2H-silver ferrite(11-20) [P63/mmc] (terminated by AgFeO2 over AgFeO2) was studied in r2SCAN+U, where its out-of-plane displacement of outer silver atoms (positive away from the slab centre) equals -0.06 Å, its out-of-plane displacement of outer iron atoms (positive away from the slab centre) equals -0.21 Å and its out-of-plane displacement of outer oxygen atoms (positive away from the slab centre) equals 0.00 Å.